Simulation summary

Formula & System & Method & Remark & Result \\
\hline
interstitial C at the Σ9 (114)[1-10] symmetric tilt grain boundary in bcc W & one C atom per 0.21 nm² of boundary, pulled along its normal at 0 K with the lateral lattice held, 34-site bicrystal 4.5 Å across at its narrowest with boundaries 13 Å apart, strain counted from the clean bicrystal's length, tension positive & RPBE & - & normal stress (at 15.75% strain) 37.9 GPa \\
baddeleyite-type HfO₂ & Hf-site Co (Co_{Hf}), net spin 3 μB at charge +2 and 2 μB at charge +1, in a metastable form at charge +1 & DD-r²SCAN & the same atoms are lower as another defect; the spin is unsure; such values missed their lab check & vertical emission energy if radiative (electron capture at charge +2) 4.64 eV \\
C40 MoSi₂ & Ag interstitial defect (Agᵢ) & DFT-r2SCAN & may be far off, from a poor partition & Bader charge of the Ag atom (defect charge +1) -1.94 e; Bader charge of the Ag atom (defect charge -1) -0.64 e \\
decomposition of surface-bound MoCl₂ to surface-bound MoCl and Cl on Mo(110) already carrying 7.1 Cl adatoms per nm² & 1.12 nm² cell & r²SCAN+rVV10//rev-vdW-DF2 & this method puts whole depositions too far uphill; the layer rearranges into a higher form than its reference, and a lower one may exist & reaction energy (each species adsorbed separately) -0.17 eV \\
solid Nb2Br10 & molecular crystal, space group P-1, 1 formula unit per primitive cell & r²SCAN+rVV10//rev-vdW-DF2 & the same calculation in rev-vdW-DF2 missed its lab check on differences between like compounds; melting and decomposition are ignored & log10 of the vapor pressure in Pa (25 °C) -1.8; log10 of the vapor pressure in Pa (75 °C) 0.6; log10 of the vapor pressure in Pa (125 °C) 2.4; log10 of the vapor pressure in Pa (175 °C) 3.8; sublimation temperature at a vapor pressure of 1 Torr 390 K \\
amorphous In-Ga-O with In:Ga = 1:1 & O vacancy (charge +1; the missing O was bonded to 2 In and 1 Ga; nearest metals Ga at 1.7 Å, In at 1.9 Å, In at 2.7 Å, Ga at 3.1 Å and Ga at 3.2 Å) & DFT-HSE06 & not checked against measurements; a learned potential made the glass & energy relative to the mean of the two neighbouring charge states (positive if this form is never stable) 1.00 eV \\
H ingress at the Si-terminated (111) face of NiSi₂ & the most weakly bound atom of an adsorbed layer of 9.8 H atoms/nm² (5 per cell), with the others left on the surface, from its most stable site on the surface to that up to 2.58 Å deep & RPBE on rescaled rev-vdW-DF2 geometries & not checked against measurements & overall barrier (without zero-point energy) 1.35 eV \\
ion-pair production in the gas phase (e + CoOCl → CoCl⁺ + O⁻ + e) & - & CCSD(T)//ωB97X-D3(BJ) & not checked against measurements; some of this molecule's thresholds have a large triples correction & thermochemical threshold energy at 0 K 11.73 eV \\
an extra Be atom in amorphous Si3N4 & charge +1, Fermi level at mid-gap, mean over cells' lowest sites & r²SCAN+rVV10 on r²SCAN geometries & not checked against measurements; a learned potential made the glass; the guest binds to a flaw of the glass in some cells; charge or spin leaves the guest in some cells & solution energy (against bulk Be) -0.35 eV; solution energy (against a free Be atom) -4.24 eV \\
gas-phase ligand exchange GeCl4 + Al(N(CH3)2)3 → GeCl3N(CH3)2 + Al(N(CH3)2)2Cl & - & ωB97X-D3(BJ) & - & activation entropy at 298 K and 1 bar (from separated reactants, singlet path) -172.0 J/(mol K); zero-point contribution to the activation enthalpy (from separated reactants, singlet path) 2.8 kJ/mol \\
Ruddlesden-Popper Sr2TiO4 with 2 La for Sr and 2 Al for Ti in 4 formula units & lowest arrangement found, stress-free, space group Pmma, the ideal Ruddlesden-Popper cell's axes a ≤ b, single domain at 0 K and fixed strain & r²SCAN+rVV10 with PBEsol's Born charges and ε∞ & this method missed its lab check & mean static permittivity 24.0; static permittivity along a 26.1; static permittivity along b 26.1; static permittivity along c 19.9 \\
reactant complex of the gas-phase oxidative addition Rh(MeCp) + SiH2Cl2 → Rh(SiH2Cl)(MeCp)Cl & triplet & ωB97X-D3(BJ) & - & entropy at 298 K and 1 bar relative to the separated reactants -170.5 J/(mol K); Rh-H distance (additional bond between the two reactants) 1.61 Å; Rh-H Mayer bond order (additional bond between the two reactants) 0.61; total Hirshfeld charge on the first reactant's atoms 0.20 e; net spin population on the first reactant's atoms 1.82 \\